Calculated properties

r²SCAN+D3(BJ)-ATM gives rhombohedral As₂Cu₃KRb₂ (R3̄m) a calculated widest gap near the Fermi level of 1.615 eV and a calculated gap between filled and empty levels of 1.615 eV.
TM predicts that Ag2FeGeSe4 (Pmn21) has a calculated widest gap near the Fermi level of 0.219 eV and a calculated gap between filled and empty levels of 0.219 eV.